Formula & Functional & Remark & Result \\
\hline
gas-phase reaction AlMe3(PH3) → AlMe3 + PH3 & r2SCAN-D4//PBE0-D3(BJ) & this method missed its lab check & bond dissociation energy at 298 K (as an enthalpy) 45.0 kJ/mol \\
the gas-phase reaction Si(GeH3)(NMe2)3 → Si(NMe2)3 + GeH3 & r2SCAN-D4//PBE0-D3(BJ) & - & bond dissociation energy at 298 K (as an enthalpy) 287.8 kJ/mol \\
gas-phase reaction Ti(MeCp)I3 → Ti(MeCp)I2 + I & ωB97M-V//PBE0-D3(BJ) & unsure, as CCSD(T) disagrees & bond dissociation energy at 298 K (as an enthalpy) 177.9 kJ/mol; reaction Gibbs free energy at 298 K and 1 bar 132 kJ/mol; reaction Gibbs free energy at 500 K and 1 bar 101 kJ/mol; reaction Gibbs free energy at 700 K and 1 bar 69 kJ/mol \\
gas-phase reaction Zr(tBu)(NMe2)3 → Zr(NMe2)3 + tBu & ωB97M-V//PBE0-D3(BJ) & not checked against measurements & bond dissociation energy at 298 K (as an enthalpy) 262.8 kJ/mol; reaction Gibbs free energy at 298 K and 1 bar 202 kJ/mol; reaction Gibbs free energy at 500 K and 1 bar 161 kJ/mol; reaction Gibbs free energy at 700 K and 1 bar 120 kJ/mol \\
the gas-phase reaction SiH3(NsBu2) → SiH3 + NsBu2 & ωB97M-V//PBE0-D3(BJ) & not checked against measurements & bond dissociation energy at 298 K (as an enthalpy) 366.9 kJ/mol; reaction Gibbs free energy at 298 K and 1 bar 316 kJ/mol; reaction Gibbs free energy at 500 K and 1 bar 280 kJ/mol; reaction Gibbs free energy at 700 K and 1 bar 245 kJ/mol \\
gas-phase reaction ZrEt(NMe2)3 → Zr(NMe2)3 + Et & PBE0-D3(BJ) & not checked against measurements & bond dissociation energy at 298 K (as an enthalpy) 271.4 kJ/mol; reaction entropy at 298 K and 1 bar 179 J/(mol K) \\
gas-phase reaction LaCl3(PH3) → LaCl3 + PH3 & CCSD(T)//PBE0-D3(BJ) & not checked against measurements & bond dissociation energy at 298 K (as an enthalpy) 65.9 kJ/mol \\
gas-phase reaction RuI → Ru + I & ωB97M-V//PBE0-D3(BJ) & not checked against measurements; spin-orbit coupling is treated only roughly & bond dissociation energy at 298 K (as an enthalpy) 262.8 kJ/mol; reaction Gibbs free energy at 298 K and 1 bar 234 kJ/mol; reaction Gibbs free energy at 500 K and 1 bar 214 kJ/mol; reaction Gibbs free energy at 700 K and 1 bar 194 kJ/mol \\
gas-phase reaction SiH3(CH2tBu) → SiH3 + CH2tBu & r2SCAN-D4//PBE0-D3(BJ) & - & bond dissociation energy at 298 K (as an enthalpy) 323.8 kJ/mol \\
gas-phase reaction TiI(OMe)3 → TiI(OMe)2 + OMe & ωB97M(2)//PBE0-D3(BJ) & not checked against measurements & bond dissociation energy at 298 K (as an enthalpy) 396.9 kJ/mol \\
gas-phase reaction MgCl(NEtMe) → MgCl + NEtMe & ωB97M(2)//PBE0-D3(BJ) & not checked against measurements & bond dissociation energy at 298 K (as an enthalpy) 280.1 kJ/mol \\
gas-phase reaction In(nBu)Cl2 → InCl2 + nBu & PBE0-D3(BJ) & not checked against measurements & bond dissociation energy at 298 K (as an enthalpy) 240.4 kJ/mol; reaction entropy at 298 K and 1 bar 185 J/(mol K) \\